First-principles data

With r²SCAN+SOC, we obtain for a Ge_Bi center (site 2 of 2) in Bi2IrLiO6 (R3, rhombohedral) (1 in 6) a near-Fermi-level density of states (DOS, window half-width ≈ 0.4 eV) of 0.336 states/eV per atom. With r²SCAN+rVV10, we obtain for the Pb2SrTe3 (11-20) surface (P-3m1, trigonal) (6.9 Å film) (remark: doubtful: it includes the strain energy of another functional's geometry) a surface energy γ of 0.66 J/m².